## Pt3 Rh1 Ti1 in C2/m, monoclinic
r2SCAN results
DOS(EF) (with SOC): 0.86 per eV per atom
spin-orbit-corrected cohesive energy E_coh: 5.73 eV atom⁻¹

## CuScSnSe3 in P21/m
r2SCAN results
Sc NQCC (absolute value): 6.05 MHz
highest nuclear quadrupole resonance frequency of scandium: 1.28 MHz
EFG tensor eigenvalue Vzz for Sn: -3.14 ×10²¹ V/m²
ηQ(Sn): 0.88

## C10H16ClN in P21, monoclinic
r2SCAN+rVV10 results
VB1–VB2 splitting: 0.04 eV

## Ba2 Nb1 O4 in Pnma, orthorhombic
r2SCAN results
average net Bader charge per Ba atom: 1.54 e
average net Bader charge per Nb atom: 2.17 e
average net Bader charge per O atom: -1.31 e

## Mo1 Nd2 O14 Te4 in P-1, triclinic
r2SCAN results
mn* at 9° to the bc-plane normal: 1.2 mₑ
effective mass of electrons at an angle of 20° to [1−11]: 2.3 mₑ
effective mass of electrons at an angle of 22° to [011]: 8.0 mₑ

## F8 Hg2 Pu1 in I-4, tetragonal
r2SCAN+U results
Pu atomic magnetic moment μ(Pu): 3.51 Bohr magnetons

## C3H4BN2Cl3 in P-1
r2SCAN+rVV10 results
B/G ratio: 1.92
longitudinal speed of sound: 3.64 km/s
vt: 2.02 km/s
mean sound speed: 2.25 km/s
TD: 284 K
κ_min: 0.77 W/(m·K)

## Br8 Ge2 K1 Sb1 in P-1, triclinic
r2SCAN+rVV10 results
EFG tensor eigenvalue Vzz for K: -1.31 ×10²¹ V/m²
ηQ(K): 0.54
K NQCC (absolute value): 1.91 MHz
highest nuclear quadrupole resonance frequency of potassium: 0.998 MHz
EFG tensor eigenvalue Vzz for Ge: -8.27 ×10²¹ V/m²
ηQ(Ge): 0.39